First-principles data

compound, system, theory, remark, result
bare monoclinic HfO2(-111), "C atom (in C2H6N; bonded to 3 H and N; one of 2 alike) of the adsorbed product of the step ZrCp(NMe2)3 → Zr(C5H5)(NMe2)2* + NMe2*, coverage 0.76 per nm²", r²SCAN+rVV10, the product may have lower forms, bond length C-H 1.10 Å; bond length C-N 1.44 Å; height above the adsorbate-free surface's top heavy atom 2.1 Å
TMS-silylated amorphous SiO2 with 2.1 O-SiMe3 and 2.1 OH per nm², "surface C atom (bonded to 3 H, and to C of the adsorbate; 0.2 Å below the adsorbate-free surface's top heavy atom) beside reacted 2,2,6,6-tetramethyl-3,5-heptanedione (enol) (turned into C12H23O2 (with CH3 from the slab, on Si)), areal coverage of 0.69 per square nanometer", r²SCAN+rVV10, "one small patch, and a learned potential made the glass; the surface is metastable, as it has a lower form; other products may be lower", bond length C-H 1.09 Å; bond length C-C (to the adsorbate) 1.53 Å
clean AlN(10-10) slab, "C atom (bonded to 3 H and C; one of 2 alike) of intact adsorbed Ru(EtCp)2, areal coverage of 0.59 per square nanometer", r²SCAN+rVV10, "partly dissociated, with a bond stretched by over 18%", bond length C-H 1.09 Å; bond length C-C 1.52 Å; height above the adsorbate-free surface's top heavy atom 6.2 Å
clean RuAl(110) slab, "C atom (bonded to H and 2 C, and to Ru and Al of the surface) of intact adsorbed CoCp2, areal coverage of 1.00 per square nanometer", r²SCAN+rVV10, "partly dissociated, with a bond stretched by over 18%; may be in another magnetic state; at best metastable, as a reacted form is lower", bond length C-H 1.09 Å; shortest bond length C-C 1.45 Å; longest bond length C-C 1.50 Å; bond length C-Ru (to the surface) 2.30 Å; bond length C-Al (to the surface) 2.31 Å; height above the adsorbate-free surface's top heavy atom 2.0 Å
"GaN(10-10), with one F on each top Ga and one H on each top N", "C atom (in C3H9Si; bonded to 3 H and Si; one of 3 alike) of reacted SiMe3Cl (split into C3H9FSi (with F from the slab, with no bond to the surface) and Cl (on Ga)), areal coverage of 1.01 per square nanometer", r²SCAN+rVV10, other products may be lower, bond length C-H 1.09 Å; bond length C-Si 1.85 Å; height above the adsorbate-free surface's top heavy atom 3.1 Å
adsorbate-free Ir (111) facet, "C atom (in C2H5N; bonded to 3 H and N) of the adsorbed product of the step NMe2* → MeN=CH2* + H* (earlier: NMe2 is adsorbed alone), areal coverage of 0.98 per square nanometer", r²SCAN+rVV10, the product may have lower forms, bond length C-H 1.09 Å; bond length C-N 1.46 Å; height above the adsorbate-free surface's top heavy atom 2.9 Å
bare Ru(0001), "C atom (bonded to H and 2 C, and to Ru of the surface; one of 3 alike) of intact adsorbed ZrCp(NMe2)3, coverage 0.99 per nm²", r²SCAN+rVV10, "partly dissociated, with a bond stretched by over 18%", bond length C-H 1.08 Å; shortest bond length C-C 1.43 Å; longest bond length C-C 1.49 Å; bond length C-Ru (to the surface) 2.19 Å; height above the adsorbate-free surface's top heavy atom 2.1 Å
bare Mo(110), "C atom (bonded to H and 2 C, and to 2 Mo of the surface; one of 2 alike) of intact adsorbed RuCp2, coverage 0.89 per nm²", r²SCAN+rVV10, "partly dissociated, with a bond stretched by over 18%", bond length C-H 1.09 Å; shortest bond length C-C 1.52 Å; longest bond length C-C 1.55 Å; shortest bond length C-Mo (to the surface) 2.28 Å; longest bond length C-Mo (to the surface) 2.36 Å; height above the adsorbate-free surface's top heavy atom 2.0 Å
amorphous Al2O3 with 7.2 OH per nm², "C atom (bonded to 2 H, N and C) of intact adsorbed EtNH2, coverage 0.90 per nm²", r²SCAN+rVV10, "one small patch, and a learned potential made the glass; the surface is metastable, as it has a lower form", bond length C-H 1.09 Å; bond length C-N 1.49 Å; bond length C-C 1.52 Å; height above the adsorbate-free surface's top heavy atom 0.6 Å
bare monoclinic ZrO2(001), "C atom (in C2H5O; bonded to 2 H, O and C) of reacted EtOH (split into C2H5O (on Zr) and H (on O)), coverage 0.93 per nm²", r²SCAN+rVV10, "the surface is metastable, as it has a lower form; other products may be lower", bond length C-H 1.10 Å; bond length C-O 1.42 Å; bond length C-C 1.51 Å; height above the adsorbate-free surface's top heavy atom 1.9 Å
bare C54-TiSi2(001), "C atom (in C5H5; bonded to H and 2 C, and to Ti of the surface; one of 5 alike) of reacted HfCp(NMe2)3 (split into C6H18HfN3 (on Si and Ti) and C5H5 (on Ti)), coverage 0.64 per nm²", r²SCAN+rVV10, "the thin slab distorts; the surface is metastable, as it has a lower form; other products may be lower", bond length C-H 1.08 Å; shortest bond length C-C 1.41 Å; longest bond length C-C 1.42 Å; bond length C-Ti (to the surface) 2.39 Å; height above the adsorbate-free surface's top heavy atom 2.6 Å
adsorbate-free Al (111) facet, "C atom (in C3H9Pt; bonded to 3 H and Pt; C-Pt 2.13 Å; one of 2 alike) of reacted Pt(MeCp)Me3 (split into C3H9Pt (on Al) and C6H7 (on Al)), areal coverage of 0.91 per square nanometer", r²SCAN+rVV10, other products may be lower, bond length C-H 1.09 Å; height above the adsorbate-free surface's top heavy atom 2.4 Å